Simulation summary

compound & space group & functional & remark & result \\
\hline
MgNpRuO6 & Cmm2 & r2SCAN meta-GGA & the magnetic order is undecided & largest local moment 1.10 μB; saturation magnetization 0.00 T; abs(P(E$_{F}$)) 0.00 % \\
triclinic K$_{2}$NiC$_{25}$N(PF$_{6}$)F$_{4}$ & P1 & r²SCAN+rVV10 & the magnetic order is undecided & largest local moment 1.64 μB \\
NaMnMoO4F & C2/c & r2SCAN meta-GGA & - & largest local moment 4.06 μB; saturation magnetization 0.00 T; FM stabilisation energy against the most favourable competing order -38 meV per magnetic atom \\
V3PdSb3 & C2 & r²SCAN+rVV10 & - & largest local moment 1.26 μB; saturation magnetization 0.07 T; abs(P(E$_{F}$)) 12 %; FM stabilisation energy against the most favourable competing order -22 meV per magnetic atom \\